DFT results

crystal	space group	system	functional	remark	result
tetragonal intermetallic Pt₄Au₅	I4/mmm	(110) facet, 6.0 Å thin film	r2SCAN+D3(BJ)-ATM+SOC	-	electronic density of states near the Fermi level (within about 0.2 eV) 0.908 states/eV per atom
tetragonal Fe₂MnGeN	I4/mcm	(100) facet, 5.1 Å thin film	vdW-DF2	not the ground state	electronic density of states near the Fermi level (within about 0.2 eV) 1.059 states/eV per atom; spin polarization P close to the Fermi level -50.00 %; largest on-site spin moment 2.013 μB
rhombohedral AlSnS₂ (aluminum tin sulfide)	R3̄m	(112̄0) facet, 3.5 Å thin film	BLYP	-	electronic density of states near the Fermi level (within about 0.2 eV) 0.193 states/eV per atom
orthorhombic intermetallic TiIr₂	Cmmm	-	TM	-	electronic density of states near the Fermi level (within about 0.2 eV) 0.580 states/eV per atom
intermetallic BaSrAu₄	-	slab model of the (100) surface, ~7 Å thick ({11-20} of the parent hexagonal lattice), outermost Au replaced by Ag	hybrid DFT (HSE06)	-	electronic density of states near the Fermi level (within about 0.2 eV) 0.280 states/eV per atom
hexagonal NbS₂ (niobium disulphide)	P6̄m2	2D slab, 3 monolayers	r2SCAN+D3(BJ)	-	electronic density of states near the Fermi level (within about 0.2 eV) 0.898 states/eV per atom
Nb3In	P4/mmm	(110) surface, 9.6 Å film	DFT (r2SCAN)	doubtful	electronic density of states near the Fermi level (within about 0.2 eV) 0.919 states/eV per atom
tetragonal Ti₆C₂N	P4₂/mnm	(101) facet, 8.7 Å thin film	DFT (r2SCAN)	-	electronic density of states near the Fermi level (within about 0.2 eV) 0.675 states/eV per atom
orthorhombic WSnS₃Te	Imm2	(110) facet, 10.5 Å thin film	vdW-DF2	-	electronic density of states near the Fermi level (within about 0.2 eV) 0.226 states/eV per atom
tetragonal intermetallic AgAl	P4/mmm	(110) facet, 10.1 Å thin film	SOGGA	doubtful	electronic density of states near the Fermi level (within about 0.2 eV) 0.397 states/eV per atom
rhombohedral intermetallic La₂Sc₃	R3̄m	(112̄0) facet, 5.1 Å thin film	hybrid DFT (HSE06)	-	electronic density of states near the Fermi level (within about 0.2 eV) 1.129 states/eV per atom
tetragonal Ta₂WB₂ (tantalum tungsten boride)	P4/mbm	-	DFT (r2SCAN)	-	electronic density of states near the Fermi level (within about 0.2 eV) 0.214 states/eV per atom
tetragonal intermetallic MnIr₂Co	I4̄m2	-	DFT (r2SCAN)	-	electronic density of states near the Fermi level (within about 0.2 eV) 0.978 states/eV per atom; avg. Fermi velocity vF 3.424 10⁵ m/s; spin polarization P close to the Fermi level -4.46 %; largest on-site spin moment 3.063 μB
rhombohedral intermetallic NiCu₃Al	R3m	(112̄0) facet, 7.8 Å thin film	DFT (PBEsol)	-	electronic density of states near the Fermi level (within about 0.2 eV) 0.562 states/eV per atom; spin polarization P close to the Fermi level -18.43 %; largest on-site spin moment 0.411 μB
tetragonal intermetallic Fe₂Pt₃Ni	P4/mmm	(110) facet, 3.8 Å thin film	DFT (r2SCAN)	-	electronic density of states near the Fermi level (within about 0.2 eV) 0.897 states/eV per atom; spin polarization P close to the Fermi level -68.99 %; largest on-site spin moment 3.505 μB
hexagonal HfZrSbAs	P6̄m2	(112̄0) facet, 7.7 Å thin film	hybrid DFT (HSE06)	-	electronic density of states near the Fermi level (within about 0.2 eV) 0.544 states/eV per atom
monoclinic intermetallic Au₄Cu₅Zn	C2/m	-	BEEF-vdW	-	electronic density of states near the Fermi level (within about 0.2 eV) 0.279 states/eV per atom
tetragonal intermetallic MgScZr₂	P4mm	(110) facet, 6.7 Å thin film	MVS	-	electronic density of states near the Fermi level (within about 0.2 eV) 1.193 states/eV per atom
monoclinic Mg₃Hf₂TaN₆ (magnesium hafnium tantalum nitride)	C2/m	(100) facet, 13.3 Å thin film	DFT (PBEsol)	-	electronic density of states near the Fermi level (within about 0.2 eV) 0.141 states/eV per atom
V4W	R-3m	(11-20) surface, 8.5 Å film	DFT (LDA)	-	electronic density of states near the Fermi level (within about 0.2 eV) 1.328 states/eV per atom
monoclinic intermetallic Pd₂AuAg₂In₂	C2/m	(100) facet, 4.6 Å thin film	DFT (PBEsol)	doubtful	electronic density of states near the Fermi level (within about 0.2 eV) 0.413 states/eV per atom
Ca2NiCuSn4	Amm2	-	BEEF-vdW	-	electronic density of states near the Fermi level (within about 0.2 eV) 0.383 states/eV per atom
tetragonal intermetallic MgSc₂Co	P4/mmm	-	HISS	-	electronic density of states near the Fermi level (within about 0.2 eV) 0.237 states/eV per atom; spin polarization P close to the Fermi level 86.81 %; largest on-site spin moment 1.656 μB
tetragonal intermetallic Rh₂Co₃	I4/mmm	-	WC	-	electronic density of states near the Fermi level (within about 0.2 eV) 1.345 states/eV per atom; spin polarization P close to the Fermi level -20.35 %; largest on-site spin moment 1.661 μB